Computed values

We ran rMS-RPBEl on MnFe2Pd2Ni7 (space group Pmm2) ((001) in-plane biaxial strain of -3%) and found that its near-Fermi-level density of states (DOS, window half-width ≈ 0.4 eV) is 0.620 states/eV per atom, its spin polarisation in the vicinity of the Fermi level is -45.89 % and its maximum local spin moment is 3.579 Bohr magnetons.
When RuPtAl2 (space group Pmmm) (P4/mmm ordered phase, 33% dissimilar pairs) is calculated with DFT (PBEsol), the near-Fermi-level density of states (DOS, window half-width ≈ 0.4 eV) is 0.243 states/eV per atom and the E − E(P4/mmm order, 67% unlike pairs) is 26.00 meV per atom.
We ran HSE06 hybrid DFT on ZrNbSe3Te (space group Pm) ((001) in-plane biaxial strain of -1.5%) and found that its near-Fermi-level density of states (DOS, window half-width ≈ 0.4 eV) is 0.390 states/eV per atom.
We ran DFT (PBEsol) on VSn2PtSe8 (space group P3m1) (-0.8% uniaxial strain along [0001]) and found that its near-Fermi-level density of states (DOS, window half-width ≈ 0.4 eV) is 0.371 states/eV per atom, its spin polarisation in the vicinity of the Fermi level is 56.76 % and its maximum local spin moment is 1.929 Bohr magnetons.
We ran DFT-LDA on Sc2Co4SnGe (space group P4/nmm) and found that its near-Fermi-level density of states (DOS, window half-width ≈ 0.4 eV) is 0.668 states/eV per atom, its spin polarisation in the vicinity of the Fermi level is 13.56 % and its maximum local spin moment is 0.613 Bohr magnetons.
We ran HSE06 hybrid DFT on Ti3C2O (space group C2/m) and found that its near-Fermi-level density of states (DOS, window half-width ≈ 0.4 eV) is 0.257 states/eV per atom, its Hill shear modulus is 184.6 GPa, its E_Hill is 447.9 GPa, its Voigt-Reuss-Hill Poisson ratio ν_VRH is 0.213, its longitudinal acoustic velocity (polycrystalline average) is 9.911 km/s and its transverse elastic wave velocity in the polycrystal is 5.984 km/s.
When Cs2FeF6 (space group P-3m1) (spin-unpolarized) is calculated with DFT-LDA, the near-Fermi-level density of states (DOS, window half-width ≈ 0.4 eV) is 0.925 states/eV per atom.
When Sr3RuO6 (space group R-3) is calculated with r2SCAN meta-GGA (remark: doubtful: the average over energy may be far from the value at the Fermi level itself, and can even change the other way), the near-Fermi-level density of states (DOS, window half-width ≈ 0.4 eV) is 0.366 states/eV per atom.